Calculated properties

According to HSE06, BaZnIn intermetallic in C2/m has a volume of 30 Å³ per atom.
According to GFN1-xTB (tight binding), Ga4BAs5 in I-4 has a bulk modulus of 68 GPa.
According to HSE12s, LiYPdSi in F-43m has a calculated band gap of 0.6 eV.
At the PBEsol level, HgGaAlTeSe3 in P1 shows a calculated band gap of 1.1 eV.